Computed values

Calculations on the reaction Mo(PhEt)2* + O* → Mo(cyclo[C(CHCH3)CHCHCHCHCH])(PhEt)* + OH* on Mo(110) precovered with 4.6 O per nm² (1.75 nm² cell, PhEt: ethylbenzene) with harmonic transition-state theory on rev-vdW-DF2 (remark: this method missed its lab check on clean surfaces' barriers; may be too fast, as any rise to the separated fragments isn't counted) yield a log10 of the forward rate constant in s⁻¹ (200 °C, per site at unit coverages) of -2.6, a log10 of the forward rate constant in s⁻¹ (300 °C, per site at unit coverages) of 0.1 and a log10 of the forward rate constant in s⁻¹ (400 °C, per site at unit coverages) of 2.0.